DFT results

When Ga-substituted 4H-SiC (P63mc, 2.78% of Si atoms replaced, dopant density 1.3×10²¹ cm⁻³) (periodic neutral impurity centers of 3m symmetry, hexagonal site with a first shell of 4 C, pristine r2SCAN lattice vectors, non-SOC calculation) is calculated with LAK on r2SCAN geometries (remark: not checked against measurements; another form is close in energy, and other methods may prefer it), the dopant scattering potential for holes (rms matrix element times cell volume, between states 0.79 Å⁻¹ apart and 0.27 eV from the band edge) is 99 eV Å³.

When InP (F-43m) with C on 3.12% of the P sites (6.1×10²⁰ cm⁻³) (periodic array of neutral dopants, at the undoped r2SCAN+rVV10 lattice, no spin-orbit coupling) is calculated with LAK on r2SCAN geometries (remark: not checked against measurements), the dopant scattering potential for holes (rms matrix element times cell volume, between states 0.53 Å⁻¹ apart and 0.23 eV from the band edge) is 33 eV Å³.

We ran TASK on r2SCAN geometries on the 4H polytype of SiC (P6₃mc) in which aluminum occupies 1.56% of the silicon sites (7.6×10²⁰ dopants per cm³) (periodic neutral impurity centers of 3m symmetry, hexagonal site with a first shell of 4 C, pristine r2SCAN lattice vectors, non-SOC calculation) (remark: not checked against measurements; another form is close in energy, and other methods may prefer it) and found that its dopant scattering potential for holes (rms matrix element times cell volume, between states 0.59 Å⁻¹ apart and 0.14 eV from the band edge) is 77 eV Å³.

When Si3Ge (P-4m2) doped with boron to 7.5×10²⁰ cm⁻³ (6.25% of the germanium sites) (chemically ordered alloy, periodic neutral impurities, r2SCAN lattice of the undoped host, spin-orbit coupling neglected) is calculated with HSE06 on r2SCAN geometries (remark: not checked against measurements), the dopant scattering potential for holes (rms matrix element times cell volume, between states 0.57 Å⁻¹ apart and 0.32 eV from the band edge) is 39 eV Å³.

We ran DFT-r2SCAN on bulk InAs (F-43m) in which Mg substitutes for 6.25% of the In (N_Mg = 1.1×10²¹ cm⁻³) (periodic dopant array, charge state q = 0, cell fixed to the undoped r2SCAN+rVV10 lattice, no SOC) (remark: not checked against measurements) and found that its dopant scattering potential for holes (rms matrix element times cell volume, between states 0.73 Å⁻¹ apart and 0.26 eV from the band edge) is 19 eV Å³.

When GaAs (F-43m) with Be on 3.12% of the Ga sites (6.9×10²⁰ cm⁻³) (periodic array of neutral dopants, at the undoped r2SCAN lattice, no spin-orbit coupling) is calculated with HSE06 on r2SCAN geometries (remark: not checked against measurements), the dopant scattering potential for holes (rms matrix element times cell volume, between states 0.55 Å⁻¹ apart and 0.27 eV from the band edge) is 20 eV Å³.

When Si3Ge (P-4m2) doped with gallium to 7.5×10²⁰ cm⁻³ (2.08% of the silicon sites) (ordered alloy, periodic array of neutral dopants, site beside 2 Si and 2 Ge, at the undoped r2SCAN lattice, site symmetry mm2, no spin-orbit coupling) is calculated with DFT-r2SCAN (remark: not checked against measurements; another form is close in energy, and other methods may prefer it), the dopant scattering potential for holes (rms matrix element times cell volume, between states 0.57 Å⁻¹ apart and 0.32 eV from the band edge) is 80 eV Å³.

We ran TASK on r2SCAN geometries on Al-substituted 4H-SiC (P63mc, 6.25% of Si atoms replaced, dopant density 3.0×10²¹ cm⁻³) (periodic neutral impurity centers of 3m symmetry, hexagonal site with a first shell of 4 C, pristine r2SCAN lattice vectors, non-SOC calculation) (remark: not checked against measurements; another form is close in energy, and other methods may prefer it) and found that its dopant scattering potential for holes (rms matrix element times cell volume, between states 1.18 Å⁻¹ apart and 0.60 eV from the band edge) is 69 eV Å³.

We ran r2SCAN on r2SCAN+rVV10 geometries on S-site-doped 2H-WS2 (P63/mmc) with an atomic ratio As/(S + As) of 2.08% (7.7×10²⁰ cm⁻³) (bulk layered host at its undoped r2SCAN+rVV10 lattice constants, regularly spaced neutral dopants, without spin-orbit effects) (remark: not checked against measurements) and found that its dopant scattering potential for holes (rms matrix element times cell volume, between states 0.66 Å⁻¹ apart and 0.67 eV from the band edge) is 44 eV Å³.

We ran HSE06 on r2SCAN geometries on Be-doped GaN (P63mc, 6.25% of Ga sites substituted, 2.7×10²¹ cm⁻³) (periodic charge-neutral doping, pristine r2SCAN lattice constants, SOC not included) (remark: not checked against measurements) and found that its dopant scattering potential for holes (rms matrix element times cell volume, between states 0.61 Å⁻¹ apart and 0.17 eV from the band edge) is 26 eV Å³.

We ran LAK on r2SCAN+rVV10 geometries on S-site-doped 2H-WS2 (P63/mmc) with an atomic ratio As/(S + As) of 1% (3.7×10²⁰ cm⁻³) (bulk layered host at its undoped r2SCAN+rVV10 lattice constants, regularly spaced neutral dopants, without spin-orbit effects) (remark: not checked against measurements) and found that its dopant scattering potential for holes (rms matrix element times cell volume, between states 0.46 Å⁻¹ apart and 0.34 eV from the band edge) is 94 eV Å³.

We ran LAK on r2SCAN geometries on Si (Fd-3m) with Ga on 0.463% of the Si sites (2.3×10²⁰ cm⁻³) (periodic array of neutral dopants, at the undoped r2SCAN lattice, no spin-orbit coupling) (remark: not checked against measurements) and found that its dopant scattering potential for holes (rms matrix element times cell volume, between states 0.39 Å⁻¹ apart and 0.12 eV from the band edge) is 130 eV Å³.